Simulation summary

We ran r²SCAN on HSE06 geometries on Y on Al's site next to a vacancy of Al in wurtzite AlN (space group P63mc) (charge 0, spin 3/2, about Cs symmetry, nucleus: Y with 5 N at 2.15 to 2.61 Å, part of the defect, 4.28 Å from the atom with the most spin) and found that its ∫(ρ↑ − ρ↓) dV over the atom's Voronoi cell is 0.000 electrons.
When Sc on Al's site in alpha-Al2O3 (space group R-3c) (charge +1, spin 1/2, about C1 symmetry, nucleus: Sc with 6 O at 1.98 to 2.12 Å, part of the defect, 4.29 Å from the atom with the most spin) is calculated with r²SCAN on HSE06 geometries, the ∫(ρ↑ − ρ↓) dV over the atom's Voronoi cell is 0.001 electrons.